Computed values

formula  system  method  remark  result
intermediate of the gas-phase oxidative addition TaHCp2 + SiH4 → TaH2(SiH3)Cp2  total spin 1, having the pre-existing bonds as well as the new ones  ωB97X-D3(BJ)  -  entropy at 298 K and 1 bar relative to the separated reactants -135.3 J/(mol K); H-Si distance (additional bond between the two reactants) 1.76 Å; H-Si Mayer bond order (additional bond between the two reactants) 0.40; total Hirshfeld charge on the first reactant's atoms 0.19 e; net spin population on the first reactant's atoms 1.78
reactant complex of the gas-phase oxidative addition Rh(C2H4)(acac) + HF → RhH(C2H4)(acac)F  singlet; acac: acetylacetonate  ωB97X-D3(BJ)  -  entropy at 298 K and 1 bar relative to the separated reactants -135.1 J/(mol K); total Hirshfeld charge on the first reactant's atoms -0.05 e
product complex of the vapor-phase ligand redistribution W(CH₃)₆ + BH₃ → WH(CH₃)₅ + BH₂CH₃  singlet state  ωB97X-D3(BJ)  -  entropy at 298 K and 1 bar relative to the separated reactants -162.4 J/(mol K); W-B distance (additional bond between the two reactants) 2.50 Å; W-B Mayer bond order (additional bond between the two reactants) 0.50; W-H distance (additional bond between the two reactants) 1.89 Å; W-H Mayer bond order (additional bond between the two reactants) 0.43; total Hirshfeld charge on the first reactant's atoms 0.10 e
reactant-side complex (gas-phase protolysis, AlCl₃ + HBr → AlBrCl₂ + HCl)  singlet state  ωB97X-D3(BJ)  -  entropy at 298 K and 1 bar relative to the separated reactants -113.2 J/(mol K); total Hirshfeld charge on the first reactant's atoms -0.29 e
pre-abstraction complex for Hf(CH₃O)₄ + F → Hf(CH₃O)₃(HCHO) + HF (gas phase)  spin multiplicity 2  ωB97X-D3(BJ)  -  entropy at 298 K and 1 bar relative to the separated reactants -108.9 J/(mol K); Hf-F distance (additional bond between the two reactants) 1.96 Å; Hf-F Mayer bond order (additional bond between the two reactants) 0.86; total Hirshfeld charge on the first reactant's atoms 0.32 e; net spin population on the first reactant's atoms 1.00
encounter complex of InCl₃ and CH₃C(O)OH in the gas-phase protolysis yielding In(CH₃C(O)O)Cl₂ and HCl  singlet state  ωB97X-D3(BJ)  -  entropy at 298 K and 1 bar relative to the separated reactants -155.7 J/(mol K); total Hirshfeld charge on the first reactant's atoms -0.19 e
the reactant complex of the gas-phase oxidative addition Ir(acac)(CO) + H2S → IrH(acac)(SH)(CO)  singlet; acac: acetylacetonate  ωB97X-D3(BJ)  -  entropy at 298 K and 1 bar relative to the separated reactants -149.8 J/(mol K); total Hirshfeld charge on the first reactant's atoms -0.24 e
product complex of the gas-phase ligand exchange W((CH3)3CN)2(N(CH3)2)2 + BH3 → WH((CH3)3CN)2(N(CH3)2) + BH2N(CH3)2  singlet state  ωB97X-D3(BJ)  -  entropy at 298 K and 1 bar relative to the separated reactants -198.9 J/(mol K); N-B distance (additional bond between the two reactants) 1.60 Å; N-B Mayer bond order (additional bond between the two reactants) 0.74; total Hirshfeld charge on the first reactant's atoms 0.29 e
product complex of the vapor-phase ligand redistribution Mo(CH₃)F₅ + Al(CH₃)₃ → Mo(CH₃)₂F₄ + Al(CH₃)₂F  singlet state  ωB97X-D3(BJ)  -  entropy at 298 K and 1 bar relative to the separated reactants -198.0 J/(mol K); F-Al distance (additional bond between the two reactants) 1.81 Å; F-Al Mayer bond order (additional bond between the two reactants) 0.55; total Hirshfeld charge on the first reactant's atoms -0.07 e
product complex of the gas-phase ligand exchange Rh(acac)(cod) + BCl3 → Rh(cod)Cl + BCl2OC(CH3)(CHC(CH3)(O))  singlet; acac: acetylacetonate, cod: 1,5-cyclooctadiene  ωB97X-D3(BJ)  -  entropy at 298 K and 1 bar relative to the separated reactants -178.5 J/(mol K); Rh-Cl distance (additional bond between the two reactants) 2.49 Å; Rh-Cl Mayer bond order (additional bond between the two reactants) 0.41; total Hirshfeld charge on the first reactant's atoms 0.45 e
reactant complex of the gas-phase abstraction Si(CH3)3(N(CH3)2) + Br → Si(CH3)3(N(CH2)(CH3)) + HBr  spin multiplicity 2  ωB97X-D3(BJ)  -  entropy at 298 K and 1 bar relative to the separated reactants -126.3 J/(mol K); N-Br distance (additional bond between the two reactants) 2.52 Å; N-Br Mayer bond order (additional bond between the two reactants) 0.41; total Hirshfeld charge on the first reactant's atoms 0.24 e; net spin population on the first reactant's atoms 0.42
reactant-side complex (gas-phase oxidative addition, IrCl₃ + CH₃OH → IrH(CH₃O)Cl₃)  multiplicity = 3  ωB97X-D3(BJ)  -  entropy at 298 K and 1 bar relative to the separated reactants -157.0 J/(mol K); total Hirshfeld charge on the first reactant's atoms -0.28 e; net spin population on the first reactant's atoms 1.95
reactant-side complex (gas-phase protolysis, Ta(NH₂)₃F₂ + NH₃ → Ta(NH₂)₄F + HF)  singlet state  ωB97X-D3(BJ)  -  entropy at 298 K and 1 bar relative to the separated reactants -136.5 J/(mol K); total Hirshfeld charge on the first reactant's atoms -0.26 e
reactant complex of the gas-phase ligand exchange Ni(Me-amd)2 + BH3 → NiH(Me-amd) + BH2N(C(CH3)(NCH3))(CH3)  singlet; Me-amd: N,N'-dimethylacetamidinate  ωB97X-D3(BJ)  spin-contaminated  entropy at 298 K and 1 bar relative to the separated reactants -160.7 J/(mol K); total Hirshfeld charge on the first reactant's atoms 0.43 e
intermediate of the gas-phase reaction Ru(C2H5)Cp(CO)2 + Si(O)(OSiH3)2 → Ru(OSi(OSiH3)2(CH2CH3))Cp(CO)2  singlet, in which the incoming O or N is bound to a CO's carbon; second reactant: a molecular model of a silanone, which is an Si=O; surface modeled: silica  ωB97X-D3(BJ)  -  entropy at 298 K and 1 bar relative to the separated reactants -209.2 J/(mol K); C-O distance (additional bond between the two reactants) 1.40 Å; C-O Mayer bond order (additional bond between the two reactants) 0.83; total Hirshfeld charge on the first reactant's atoms 0.07 e
reactant complex of the gas-phase ligand exchange Ni(EtCp)2 + AlCl3 → Ni(EtCp)Cl + Al(EtCp)Cl2  multiplicity = 3  ωB97X-D3(BJ)  -  entropy at 298 K and 1 bar relative to the separated reactants -178.6 J/(mol K); total Hirshfeld charge on the first reactant's atoms 0.37 e; net spin population on the first reactant's atoms 1.96
reactant-side complex (gas-phase protolysis, Ru(NH₂)₂Cl₂ + NH₃ → Ru(NH₂)₃Cl + HCl)  singlet state  ωB97X-D3(BJ)  -  entropy at 298 K and 1 bar relative to the separated reactants -153.3 J/(mol K); total Hirshfeld charge on the first reactant's atoms -0.32 e
the reactant complex of the gas-phase protolysis AlFI2 + HI → AlI3 + HF  singlet  ωB97X-D3(BJ)  -  entropy at 298 K and 1 bar relative to the separated reactants -122.9 J/(mol K); total Hirshfeld charge on the first reactant's atoms -0.30 e
reactant-side complex (gas-phase protolysis, HfI₄ + CH₃CH₂OH → Hf(CH₃CH₂O)I₃ + HI)  singlet state  ωB97X-D3(BJ)  -  entropy at 298 K and 1 bar relative to the separated reactants -145.0 J/(mol K); total Hirshfeld charge on the first reactant's atoms -0.22 e
the reactant complex of the gas-phase silylation Hf(N(CH3)2)4 + SiH2Cl2 → Hf(N(CH3)2)3(SiHCl2) + HN(CH3)2  singlet  ωB97X-D3(BJ)  -  entropy at 298 K and 1 bar relative to the separated reactants -202.5 J/(mol K); Hf-Cl distance (additional bond between the two reactants) 2.73 Å; Hf-Cl Mayer bond order (additional bond between the two reactants) 0.38; N-Si distance (additional bond between the two reactants) 1.95 Å; N-Si Mayer bond order (additional bond between the two reactants) 0.66; total Hirshfeld charge on the first reactant's atoms 0.18 e
an intermediate of the gas-phase ligand exchange RhCl3 + Ga(CH3)3 → Rh(CH3)Cl2 + Ga(CH3)2Cl  singlet, with both the old and the new bonds  ωB97X-D3(BJ)  a ground state's spin is unsure  entropy at 298 K and 1 bar relative to the separated reactants -188.4 J/(mol K)
product complex of the gas-phase ligand exchange Co(tmeda)Cl2 + SiH(CH3)3 → CoH(tmeda)Cl + SiCl(CH3)3  quartet; tmeda: tetramethylethylenediamine  ωB97X-D3(BJ)  -  entropy at 298 K and 1 bar relative to the separated reactants -157.9 J/(mol K); total Hirshfeld charge on the first reactant's atoms 0.03 e; net spin population on the first reactant's atoms 2.92
RC for the gas-phase protolysis NiCl₂ + (CH₃)₂NNH₂ → Ni(CH₃N(CH₃)NH)Cl + HCl  multiplicity = 3  ωB97X-D3(BJ)  -  entropy at 298 K and 1 bar relative to the separated reactants -156.0 J/(mol K); total Hirshfeld charge on the first reactant's atoms -0.43 e; net spin population on the first reactant's atoms 1.81
initial complex of MoO₂(C₂H₅)Br with Zn(C₂H₅)₂ on the gas-phase ligand-exchange pathway to MoO₂(C₂H₅)₂ + Zn(C₂H₅)Br  singlet state  ωB97X-D3(BJ)  -  entropy at 298 K and 1 bar relative to the separated reactants -189.9 J/(mol K); total Hirshfeld charge on the first reactant's atoms 0.11 e
the reactant complex of the gas-phase ligand exchange Rh(CH2CHCH2)3 + Al(N(CH3)2)3 → Rh(CH2CHCH2)2(N(CH3)2) + Al(CH2CHCH2)(N(CH3)2)2  singlet  ωB97X-D3(BJ)  -  entropy at 298 K and 1 bar relative to the separated reactants -186.7 J/(mol K); total Hirshfeld charge on the first reactant's atoms 0.00 e
product complex for the gas-phase silylation reaction InF₃ + SiH₂Cl₂ → In(SiHCl₂)F₂ + HF  singlet state  ωB97X-D3(BJ)  -  entropy at 298 K and 1 bar relative to the separated reactants -138.0 J/(mol K); F-H distance (additional bond between the two reactants) 1.47 Å; F-H Mayer bond order (additional bond between the two reactants) 0.19; total Hirshfeld charge on the first reactant's atoms -0.21 e
reaction intermediate of Ti(CH₃)Cl₃ + AlH(CH₃)₂ → TiHCl₃ + Al(CH₃)₃ (ligand exchange, gas phase)  singlet state, old and new bonds both present  ωB97X-D3(BJ)  -  entropy at 298 K and 1 bar relative to the separated reactants -177.4 J/(mol K); Ti-Al distance (additional bond between the two reactants) 2.81 Å; Ti-Al Mayer bond order (additional bond between the two reactants) 0.29; H-Al distance (additional bond between the two reactants) 2.00 Å; H-Al Mayer bond order (additional bond between the two reactants) 0.14; total Hirshfeld charge on the first reactant's atoms 0.00 e
initial complex of In(CH₃)Cl₂ with Al(CH₃)₃ on the gas-phase ligand-exchange pathway to In(CH₃)₂Cl + Al(CH₃)₂Cl  singlet state  ωB97X-D3(BJ)  -  entropy at 298 K and 1 bar relative to the separated reactants -189.5 J/(mol K); In-Al distance (additional bond between the two reactants) 2.66 Å; In-Al Mayer bond order (additional bond between the two reactants) 0.22; C-Al distance (additional bond between the two reactants) 2.20 Å; C-Al Mayer bond order (additional bond between the two reactants) 0.54; total Hirshfeld charge on the first reactant's atoms -0.05 e
intermediate of the gas-phase ligand exchange Rh(acac)(cod) + SiCl4 → Rh(cod)Cl + SiCl3OC(CH3)(CHC(CH3)(O))  singlet, with both the old and the new bonds; acac: acetylacetonate, cod: 1,5-cyclooctadiene  ωB97X-D3(BJ)  -  entropy at 298 K and 1 bar relative to the separated reactants -177.9 J/(mol K); total Hirshfeld charge on the first reactant's atoms 0.30 e
product complex of the gas-phase silylation Rh(Me-amd)(CO)2 + SiH4 → Rh(SiH3)(CO)2 + HMe-amd  singlet; HMe-amd: N,N'-dimethylacetamidine, Me-amd: N,N'-dimethylacetamidinate  ωB97X-D3(BJ)  -  entropy at 298 K and 1 bar relative to the separated reactants -131.6 J/(mol K); C-Si distance (additional bond between the two reactants) 2.88 Å; C-Si Mayer bond order (additional bond between the two reactants) 0.16; total Hirshfeld charge on the first reactant's atoms 0.11 e
complex between the products Ni(CH₂CHCH₂)(CH₃S) and CH₃CHCH₂ of the gas-phase Ni(CH₂CHCH₂)₂ + CH₃SH protolysis  singlet state  ωB97X-D3(BJ)  -  entropy at 298 K and 1 bar relative to the separated reactants -152.8 J/(mol K); total Hirshfeld charge on the first reactant's atoms 0.20 e
exit-channel complex of the gas-phase silylation Ta(N(CH₃)₂)5 + SiH₂Cl₂ ⟶ Ta(N(CH₃)₂)4(SiHCl₂) + HN(CH₃)₂  singlet state  ωB97X-D3(BJ)  -  entropy at 298 K and 1 bar relative to the separated reactants -206.0 J/(mol K); total Hirshfeld charge on the first reactant's atoms 0.20 e